DFT results

isolated V atom on substrate-free 1T-TiS2 single layer with a cross-layer S vacancy pair on nearest-neighbour top and bottom sites, at its most stable site by r2SCAN+rVV10 (remark: the spin state depends on the k-mesh; a lower state that displaces an atom of the sheet isn't counted) -> Hirshfeld-partitioned spin magnetization on V 1.68 Bohr magnetons, total spin magnetic moment 5 Bohr magnetons